vdW-DF-C09 predicts that SiSn (Pmma) has a lowest optical-branch frequency at the BZ center (negative for an imaginary mode) of -90.12 cm-1.
PET-MAD-S 1.6 (machine-learned potential) gives orthorhombic ordered Mg0.5Zn0.5O (Pmn2_1, no. 31) (uniaxially strained by -2.4% along [001], zero transverse strain) a lowest optical-branch frequency at the BZ center (negative for an imaginary mode) of 75.62 cm-1.
GFN1-xTB (tight binding) predicts that wurtzite GaN (P6_3mc, no. 186) has a lowest optical-branch frequency at the BZ center (negative for an imaginary mode) of 97.16 cm-1.
PET-OMat-S (machine-learned potential) predicts that a nanosheet of ordered SnS0.5Te0.5 (both in-plane lattice constants changed by +1%) has a lowest optical-branch frequency at the BZ center (negative for an imaginary mode) of -105.0 cm-1.